Simulation summary

compound	symmetry	system	functional	remark	result
Zr3C	Immm	on the lattice of Ti3C	PBEsol	-	density of states within about 0.2 eV of the Fermi energy 0.759 states/eV per atom; ⟨vF⟩ 3.765 10⁵ m/s; Drude ħω_p (rms average over x, y and z) 5.126 eV; ρ0λ averaged over transport directions 9.071 10⁻¹⁶ Ω m²
IrCoAl2	No. 225	constrained to the IrRhAl2 lattice	LDA	-	density of states within about 0.2 eV of the Fermi energy 0.484 states/eV per atom; ⟨vF⟩ 3.318 10⁵ m/s; largest single-site spin moment (m_max) 0.000 Bohr magnetons
IrPdO4	No. 65	biaxially strained by +2.25% in the (001) plane	AM05	-	density of states within about 0.2 eV of the Fermi energy 0.834 states/eV per atom; largest single-site spin moment (m_max) 0.000 Bohr magnetons
CoNi2Ag	No. 166	-	HSE06	doubtful: the cell isn't fully relaxed	density of states within about 0.2 eV of the Fermi energy 0.325 states/eV per atom; spin polarization near the Fermi level -28.88 %; largest single-site spin moment (m_max) 2.062 Bohr magnetons